r2SCAN on HSE06 geometries predicts that substitutional F on the O site neighboring substitutional C on the O site in HfZrO4 in Pc (polar orthorhombic phase, Hf and Zr in alternate (001) planes, charge 0, spin 1/2, on the O site with 1 Hf and 2 Zr at a mean 2.11 Å and the O site with 2 Hf and 2 Zr at a mean 2.19 Å, about C1 symmetry, nucleus: O with 2 Zr at 2.13 to 2.25 Å and 2 Hf at 2.15 to 2.25 Å, 2.55 Å from the atom with the most spin) (remark: this charge is never the stable one) has a ¹⁷O C_Q of -1.21 MHz and an atomic spin population (Voronoi partitioning) of 0.060 electrons.
RPBE gives W substituted on the Al sublattice at the Al-terminated θ-CuAl2(001) ‖ O-terminated α-quartz SiO2(0001) coincidence interface (one solute atom per 1.08 nm², matched at 3:5 surface cells, rotated by 15°, SiO2 strained by 3.5% and -0.4%) (remark: the same calculation in r2SCAN missed its lab check; an idealized interface, with no sites tried inside the SiO2; the partner has distorted; the conductor would break within itself first; the fracture surfaces are metastable; the bare oxygen-rich face may have a lower form) a Rice-Wang change in cleavage work per impurity atom (negative when embrittling), impurity left on the CuAl2 side of the cleaved interface of 0.13 eV.
PBEsol on HSE06 geometries gives substitutional Sc on the Si site in 4H-SiC in P63mc (4H polytype, charge 0, spin 1/2, on the quasi-cubic site of Si, about Cs symmetry) a total spin population on the C atoms of 0.84 electrons, a total spin population on the Sc atoms of 0.10 electrons and a total spin population on the Si atoms of 0.06 electrons.
r2SCAN with semicore states gives an In atom (bonded to 6 O at 2.10 to 2.22 Å) in amorphous ternary oxide containing indium and zinc in a mole ratio of 5 to 1 (defect-free, quenched sample 3) (remark: such values missed their lab check, which had only other elements; a learned potential made the glass) a ¹¹⁵In NMR quadrupolar coupling parameter C_Q of -158 MHz.
r2SCAN+rVV10 predicts that the etch step (*Ge)3Ge(OCH3) + H2O(g) → (*Ge)2Ge(OCH3)(OH) + *GeH (H2O breaking the Ge-Ge back bond) on Ge(111) with a monolayer of H (one on each outermost Ge atom) (1.25 nm² cell) (remark: not checked against measurements) has an energy of adsorption before reaction (negative = favourable) of -0.35 eV and a relative energy of the product (separated reactants = 0) of 0.72 eV.
hybrid DFT (HSE06) predicts that substitutional Na on the Al site in ScAl7N8 in Cm (an ordered alloy, on the 2a site with 4 N neighbours at a mean 1.91 Å) (remark: a charge may not be stable; the host's gap may be too narrow) has a transition level ε(+1/0) measured from the VBM of 0.77 eV and a donor ionization energy (+1/0) of 4.57 eV.
hybrid DFT (HSE06) predicts that interstitial Ta in HfSiO4 in I41/amd (in the lowest form on its migration path) (remark: a rival form or path lies close; the supercell may bias an open shell's anisotropy; not checked against measurements) has a lowest eigenvalue of the elastic dipole tensor in charge state +2, with the Fermi level at the VBM (positive for lattice expansion) of 13.9 eV, an elastic dipole tensor, middle principal component, q = +2, E_F at VBM, positive if the defect expands the lattice of 15.5 eV and a largest elastic dipole eigenvalue at charge +2, Fermi energy at the valence-band maximum (positive if the lattice expands) of 32.7 eV.
rev-vdW-DF2 predicts that W in place of one Nb atom 1.2 Å below the Si-terminated NbSi2(10-12) surface has a distance between W and the closest Nb atom of 3.08 angstrom.